{"formula": "tetragonal SrCaCo2N2 (strontium calcium cobalt nitride)", "sg": "P-4m2", "case": "temperature: 300", "xc": "Boltzmann equation in r²SCAN", "mode-averaged phonon linewidth normalized by frequency at 300 K with the r2SCAN meta-GGA [%]": 1.0, "coherence fraction κ_C/(κ_P + κ_C) at 300 K from r2SCAN BTE calculations [%]": 1.35}